First-principles data

* Pb2ZrTiO6 [Amm2], +2.25% biaxial strain in the (001) plane, other dimensions held: PBE hole mass (harmonic mean over directions) 0.620 m_e